Calculated properties

| Formula | Space group | System | Method | Result |
|---|---|---|---|---|
| Al3InN3Sb | P3m1, no. 156 | - | r2SCAN+rVV10 | DOS near EF (about ±0.2 eV) 0.117 states/eV per atom |
| BiIn2Ni4Ti4Sb | I-4, no. 82 | -1.5% biaxial strain in (001), no Poisson relaxation | HSE06 | calculated band gap 0.57 eV |